Task: estimate the ωB97M-V//ωB97X-D3(BJ) result for gaseous TiClI (name: chloroiodotitanium) (remark: the singlet is spin-contaminated, so the true gap is probably about twice this).
Answer: triplet-to-singlet electronic energy change 0.36 eV

Q: What does PBE0-D3(BJ)//ωB97X-D3(BJ) give for bond scission in a free Pt(CO)<sub>3</sub>(NH<sub>3</sub>) molecule to form Pt(CO)<sub>2</sub>(NH<sub>3</sub>) and CO (remark: not checked against measurements)?
A: The bond dissociation energy at 0 K is 0.84 eV.

Task: estimate the rev-vdW-DF2 result for an ordered monolayer of the phosphonic acid C6H7O3P (R-PO(OH)2 → RPO3H* + ½ H2, R = phenyl) on bare Ta(110) (5.21 molecules per nm², 2 per cell) (remark: a proton has passed between the heads, so the equation gives their average form).
Answer: number of adsorbate–surface bonds averaged over the molecules 3 per molecule and bond length ⟨r(O_mol–Ta_surf)⟩ 2.23 angstrom

Q: What does LAK give for TaRuSi in Ima2 (r2SCAN structure, axes c < a < b)?
A: The average carrier speed at the Fermi level is 2.19 ×10⁵ m/s.